## γ-aluminum trihydride
r2SCAN results
stiffness matrix element C44: 19.5 GPa
stiffness matrix element C55: 30.7 GPa
stiffness matrix element C66: 36.3 GPa

## Ga4PtRhY2 (Amm2)
r2SCAN results
stiffness matrix element C11: 142 GPa
stiffness matrix element C12: 112 GPa
stiffness matrix element C13: 61.5 GPa
stiffness matrix element C22: 200 GPa
stiffness matrix element C23: 88.6 GPa
stiffness matrix element C33: 165 GPa

## magnesium tetraphosphide (P21/c)
r2SCAN results
stiffness matrix element C46: -1.9 GPa

## Fe2Mn3O24P6W (P1)
r²SCAN+U results
stiffness matrix element C45: -5.4 GPa
stiffness matrix element C46: 4.9 GPa
stiffness matrix element C56: -0.8 GPa

## LiLa2VO6 (P-1)
r2SCAN results
stiffness matrix element C24: -7.6 GPa
stiffness matrix element C25: 0.9 GPa
stiffness matrix element C26: 8.8 GPa
stiffness matrix element C34: -3.8 GPa
stiffness matrix element C35: 3.7 GPa
stiffness matrix element C36: 6.6 GPa

## Sm2ThS5 (Pnma)
r2SCAN results
stiffness matrix element C44: 42.9 GPa
stiffness matrix element C55: 43.7 GPa
stiffness matrix element C66: 39.8 GPa

## BC2Ti4 (Cmcm)
r2SCAN results
stiffness matrix element C44: 136 GPa
stiffness matrix element C55: 126 GPa
stiffness matrix element C66: 177 GPa

## As2CaRh2Y (P-3m1)
r2SCAN results
stiffness matrix element C11: 189 GPa
stiffness matrix element C12: 141 GPa
stiffness matrix element C13: 58.8 GPa
stiffness matrix element C33: 97.3 GPa
stiffness matrix element C44: 31.7 GPa
stiffness matrix element C14: -2.1 GPa